At the GW (G0W0@HSE06) level, Bi2Si3O9 (P63/m) (at 8 GPa) shows a calculated min. direct gap of 5.952 eV.
At the HSE06+D3 level, GeClF3 (Cmc21) (at 4 GPa) shows a calculated bandgap of 6.21 eV.
At the PET-OMat-S (machine-learned potential) level, Ti3ScP2 (I4mm, #107) (remark: without LO-TO splitting) shows a highest-frequency Γ mode without LO–TO splitting of 364 cm^-1.
At the optB88-vdW level, ScZrP2 (R-3m) shows a calculated bandgap of 0.00 eV.
According to GFN1-xTB (tight binding), Cu7Ru (Fm-3m, #225) has a bulk modulus B_0 of 85 GPa.
According to r2SCAN+D3(BJ), In3Te4 (R-3m, #166) (-1.5% strain applied along the [0001] axis) has an average volume per atom of 30.7 Å³/atom.
At the PBEsol level, RbCsBrI (P4/mmm, #123) (-3% [100] uniaxial strain, lateral dimensions fixed) shows an average nearest-neighbour interatomic distance of 3.600 Å, a min. Cs–1NN distance of 3.600 Å and a longest Cs bond length in the first coordination shell of 3.617 Å.
At the MACE-MPA-0 (machine-learned potential) level, In2Pd4LuMg (R-3m, #166) shows a formation energy per atom of -0.76 eV per atom.